- CaAl₄ (I4/mmm), scandium incorporated on the calcium sublattice, 1 out of 9: PET-OMat-S (machine-learned potential) substitution energy 0.69 eV
- Hf₂Pd₂Au (Cmcm): PBEsol (remark: without LO-TO splitting) top optical phonon 174 cm⁻¹
- ZnSiPAs (I2₁2₁2₁), germanium incorporated on the arsenic sublattice, 1 out of 8: r2SCAN lattice constant a 5.453 Å, lattice constant b 5.485 Å, lattice constant c 10.80 Å, mean distance from the doped site to its 4 nearest neighbours 2.405 Å, change in volume per atom 0.180 %
- HfAgGe2 (P4/nmm), (101) surface, 7.1 Å film: PBEsol work function 4.84 eV
- Cu₈Sb (I4/mmm), neutral interstitial boron atom, 27-site supercell: r2SCAN density of states within about 0.4 eV of the Fermi level 0.297 states/eV per atom
- Ni₂AuSn₂ (P3m1), (112̄0) surface plane, film 6.4 angstroms in thickness: r2SCAN work function 4.60 eV
- CoAl₅ (P3̄m1), gallium incorporated on the aluminum sublattice (site 2 of 3), 1 out of 20: r2SCAN density of states within about 0.4 eV of the Fermi level 0.437 states/eV per atom, spin polarisation near the Fermi level -21.84 %, net spin moment of the cell 3.171 μB, largest spin moment on one atom 1.033 μB
- Ca₂RuH₆ (Fm3̄m), (111) surface plane, film 12.3 angstroms in thickness: LDA ionization potential 4.08 eV
- MgSn₂O₅ (Cmc2₁), neutral oxygen vacancy defect (site 4 of 5), 32-atom supercell, elemental reference states: HSE06 defect formation energy 4.03 eV
- trivanadium tetrasulfide (V₃S₄) (P6₃/m), carbon incorporated on the sulfur sublattice (4-fold site), 1 out of 16: r2SCAN density of states within about 0.4 eV of the Fermi level 0.519 states/eV per atom
- La₄YGa₅ (P4/mmm), (101) surface plane, film 3.6 angstroms in thickness: r2SCAN density of states within about 0.2 eV of the Fermi level 1.250 states/eV per atom
- B20 PdGa, (001) surface plane, film 9.8 angstroms in thickness: HSE06 calculated band gap 0.00 eV
- dipalladium silicide (Pd₂Si) (P4/nmm), neutral palladium-on-silicon antisite defect, 24-atom cell, Si-rich growth conditions: PBEsol defect formation energy 3.89 eV
- TaVWSi6 (Fmm2), (010) surface, 4.0 Å film: r²SCAN+D3(BJ)-ATM (remark: doubtful: it includes the strain energy of another functional's geometry) surface energy 2.52 J/m²
- MgNb2S4 (Pnnm), (001) surface, 5.0 Å film: HISS ionization potential 5.10 eV
- ordered Ge₁.₅Si₁.₅N₄ (Cc): r²SCAN+D3(BJ) (remark: doubtful) hole mass (harmonic mean over directions) 1.297 m_e
- Sr₂Rh₄Sn₃Sb (P4̄m2): HISS density of states within about 0.4 eV of the Fermi level 0.382 states/eV per atom
- Ba₂In₃GaO₈ (R3̄m): MACE-MPA-0 (machine-learned potential) shear modulus (Hill average) 25.80 GPa, Young's modulus (Hill average) 71.23 GPa, highest zone-centre vibration of the computed cell 561.7 cm⁻¹, Poisson's ratio (Hill average) 0.380, longitudinal speed of sound in a polycrystal 4.721 km/s, transverse speed of sound in a polycrystal 2.075 km/s
- Zr₆FeBi₂ (P31m): LDA density of states within about 0.4 eV of the Fermi level 1.019 states/eV per atom
- Pd₄Si (P4/nbm): r2SCAN density of states within about 0.2 eV of the Fermi level 0.414 states/eV per atom
- Ti₈Pd₂CoCu (C2/m): EAM (force field) volume 16.5 Å³ per atom
- RaCuB2O5 (C2), Al substituting for Cu, 12.5% Al: HSE06 (remark: doubtful: the cell's symmetry or starting geometry may have kept it from a lower structure) calculated widest gap near the Fermi level 2.643 eV
- Au4Sn2Bi3 (C2/m), (001) surface, 8.1 Å film: PBEsol (remark: doubtful) density of states within about 0.2 eV of the Fermi level 0.421 states/eV per atom
- K₂AuBr₄ (P4/mmm), neutral bromine vacancy defect, 28-atom supercell, elemental reference states: r2SCAN defect formation energy 1.18 eV